Compound, Symmetry, Functional, Remark, Result
Ba2SrP2O8, R-3m, r2SCAN, -, direction-averaged hole mass mh (harmonic mean) 2.283 mₑ
BeGePSb, Cc, r2SCAN, -, direction-averaged hole mass mh (harmonic mean) 0.172 mₑ; Hill shear modulus 54.06 GPa; isotropic Young's modulus in the Voigt–Reuss–Hill (VRH) scheme 129.7 GPa; Poisson's ratio (Voigt–Reuss–Hill average) 0.200; polycrystalline P-wave velocity 5.585 km s⁻¹
post-aragonite SrCO3, -, HSE06, doubtful, direction-averaged hole mass mh (harmonic mean) 1.675 mₑ
BaGa2PbO6, R-3, PBEsol, doubtful, direction-averaged hole mass mh (harmonic mean) 1.991 mₑ